Simulation summary

Compound  Space group  Case  Functional  Electron work function [eV]
tetragonal BaRuP  P4/nmm  (101) surface, thickness t = 3.7 Å  DFT-r2SCAN  3.53